DFT results

At the r2SCAN+rVV10 level, MgCp2 adsorbed on bare TiN(100) (undissociated, 0.86 molecules/nm²) (remark: the program warned about an electronic state) shows a shortest C-Ti bond length between adsorbate and surface of 2.96 angstrom and a largest change in Mg-C bond length on adsorption of 0.016 angstrom.